Calculated properties

Q: What does r2SCAN meta-GGA give for a Zn atom (bonded to 4 O and 1 H; to 4 O without the defect; 2.24 Å from the defect) at interstitial H (charge -1; as H on metal; nearest metals Zn at 1.6 Å, Ga at 2.0 Å, Zn at 2.2 Å, Zn at 2.8 Å and Ga at 2.9 Å) in amorphous InGaZnO4 quenched at 3 K/ps (remark: not checked against measurements; a learned potential made the glass; usually not the lowest form at this charge; without the cell's charged background, about 0.2 eV higher per unit of positive charge; with the core hole its sign may differ)?
A: The initial-state Zn 1s binding energy relative to the average for zinc in the defect-free film is 0.40 eV and the ΔEB(Zn 1s, initial state) with respect to the same site in the defect-free cell is 0.04 eV.